Computed values

## clean monoclinic HfO2(-111) slab, surface Hf atom (bonded to 6 O, and to S of the adsorbate; 1.3 Å below the adsorbate-free surface's top heavy atom) beside reacted MeSH (split into CH3S (on Hf) and H (on O)), θ = 0.76 nm⁻²
r2SCAN ΔSCF on r2SCAN+rVV10 geometries results
remark: its lab check passed, but had no case like this; other products may be lower; less sure for a transition metal in a compound
XPS chemical shift of Hf 4f7/2 from the substrate component: -0.12 eV
Hf 4f7/2 CLS in the initial-state approximation, relative to the substrate peak: -0.08 eV
final-state component of the Hf 4f7/2 CLS (referenced to the substrate line): -0.04 eV